compound & symmetry & system & method & result \\
\hline
ScCu$_{3}$Ga$_{2}$ & P6$_{3}$/mmc & (10$\bar{1}$0) facet, 3.6 Å slab & HSE06 & work function 4.03 eV \\
CaZnSn & F-43m & Cd substituting for Sn, 1 in 8 & r²SCAN & density of states within about 0.4 eV of the Fermi level 0.219 states/eV per atom \\